Simulation summary

r²SCAN run on half-Heusler LiGaSn (311) surface finished: surface energy γ = 0.89 J m-2
r²SCAN run on Ni5Al6 (11-20) surface (space group P-3m1), spin-restricted finished: surface energy γ = 1.78 J m-2
r²SCAN run on NbNi2Ir (001) surface (space group Cmcm), spin-restricted finished: surface energy γ = 2.39 J m-2
r2SCAN+rVV10 run on FeCd3In8Sn4As16 (103) surface (space group I-4m2) finished: surface energy γ = 0.78 J m-2
r2SCAN+rVV10 run on Hg3BeS4 (space group I-42m), (102) surface finished: surface energy γ = 0.43 J m-2
r²SCAN run on RbBS2 (11-20) surface (space group R-3c) finished: surface energy γ = 0.25 J m-2
r²SCAN run on La5Ge3 (space group P63/mcm), (11-22) surface finished: surface energy γ = 0.83 J m-2
r2SCAN+rVV10 run on Mg3TeSe2 (space group Cc), (101) surface finished: surface energy γ = 0.56 J m-2
r²SCAN run on UHfTa2C4 (01-18) surface (space group R3m) finished: surface energy γ = 1.64 J m-2
r²SCAN run on Mo11CoSi24 (110) surface (space group P1) (remark: may be polar) finished: surface energy γ = 1.80 J m-2
r²SCAN run on potassium tetrasilicate (011) surface (space group P-1) finished: surface energy γ = 0.44 J m-2
r²SCAN run on MgPtBi (331) surface (space group F-43m) finished: surface energy γ = 0.84 J m-2